Calculated properties

Formula, System, Theory, Remark, ¹⁷O C_Q [MHz], Asymmetry ηQ of the quadrupole coupling tensor
InGaZnO4 with an amorphous structure, "O atom (bonded to 2 In, 1 Ga and 1 Zn; 3.07 Å from the defect) at an O vacancy holding two H (charge +2; as one H on metal and a hydroxyl; the missing O was bonded to 1 Ga and 3 Zn; nearest metals Zn at 1.8 Å, Zn at 1.9 Å, Zn at 2.7 Å, Ga at 3.1 Å and In at 3.4 Å)", DFT-r2SCAN, such values missed their lab check; a learned potential made the glass, -1.38, 0.64